Cu in Fm-3m by LDA => density of states within about 0.2 eV of the Fermi level 0.285 states/eV per atom, mean Fermi velocity 11.31 10⁵ m/s
SnSi₅ in Cmc2₁ by SevenNet-l3i5 (machine-learned potential) => elastic Debye temperature 347.0 K